Computed values

GaN, Ca_Ga-Li_i associate, charge +1, spin 1/2, about Cs symmetry, nucleus: Ga with 4 N at 1.92 to 1.96 Å, 1.96 Å from the atom with the most spin, mean of 2 alike / HSE06 / quadrupole coupling eQVzz/h of ⁶⁹Ga 24.4 MHz / field-gradient asymmetry η 0.46 / net spin on the atom (in its Voronoi cell) -0.009 electrons / net s spin on the atom (in its PAW sphere) -0.005 electrons / net p spin on the atom (in its PAW sphere) -0.012 electrons / net d spin on the atom (in its PAW sphere) 0.007 electrons